When orthorhombic Sc2Mo3O12 is calculated with r2SCAN meta-GGA, the K_0 is 33 GPa.
We ran r2SCAN meta-GGA on monoclinic HfNTe (P2/c, monoclinic) and found that its K_0 is 30 GPa.
We ran r2SCAN meta-GGA on tetragonal TaPt7 (P4/mmm, tetragonal) and found that its K_0 is 276 GPa.
When tetragonal RbLi4AsI2 (P4/mmm, tetragonal) is calculated with r2SCAN+rVV10, the K_0 is 22 GPa.
When trigonal PbSnI6 (P-3m1, trigonal) is calculated with r2SCAN+rVV10, the K_0 is 8 GPa.
We ran r2SCAN meta-GGA on monoclinic CsKSc8Zr6N16 (P2/m, monoclinic) and found that its K_0 is 178 GPa.
When Ir2Ga (P2/m) is calculated with r2SCAN meta-GGA, the K_0 is 281 GPa.
We ran r2SCAN meta-GGA on tetragonal BaPdSnSe4 (I4/mcm, tetragonal) and found that its K_0 is 26 GPa.
We ran r2SCAN meta-GGA on trigonal Bi2CdO6 (P321, trigonal) and found that its K_0 is 121 GPa.
When InCl (P4/nmm) is calculated with r2SCAN+rVV10, the K_0 is 17 GPa.
When orthorhombic BaGeSe2 (Pbcm, orthorhombic) is calculated with r2SCAN meta-GGA, the K_0 is 25 GPa.
We ran r2SCAN meta-GGA on monoclinic Hf2TiO6 (P21/c, monoclinic) and found that its K_0 is 161 GPa.
When tetragonal IrPd12Pt12Cu7 (P4/mmm, tetragonal) is calculated with r2SCAN meta-GGA, the K_0 is 215 GPa.
When hexagonal KHg2 (P6/mmm, hexagonal) is calculated with r2SCAN meta-GGA, the K_0 is 14 GPa.
We ran r2SCAN+rVV10 on orthorhombic Sr2PdHO2 (Immm, orthorhombic) and found that its K_0 is 101 GPa.
We ran r2SCAN meta-GGA on tetragonal ScTaAl2 (P4/mmm, tetragonal) and found that its K_0 is 117 GPa.
We ran r2SCAN meta-GGA on orthorhombic Cs2CrO4 (Cmc21, orthorhombic) and found that its K_0 is 22 GPa.
When tetragonal Ba3Cr4P4 (I4/mmm, tetragonal) is calculated with r2SCAN+rVV10, the K_0 is 33 GPa.
When monoclinic Bi4CrWO12 (C2, monoclinic) is calculated with r2SCAN+U, the K_0 is 68 GPa.
In experiments on AlB2 (P6/mmm), the bulk modulus is 170 GPa. We ran r2SCAN meta-GGA on AlB2 (P6/mmm) and found that its K_0 is 194 GPa.
We ran r2SCAN+rVV10 on trigonal HgSb2O6 (P-31m, trigonal) and found that its K_0 is 129 GPa.
When orthorhombic PbZn2O4 (Cmmm, orthorhombic) is calculated with r2SCAN meta-GGA, the K_0 is 148 GPa.
We ran r2SCAN meta-GGA on orthorhombic Sr2Mn2O4Se (Pnma, orthorhombic) and found that its K_0 is 75 GPa.
We ran r2SCAN meta-GGA on cubic Sr2CoTaO6 (Fm-3m, cubic) and found that its K_0 is 191 GPa.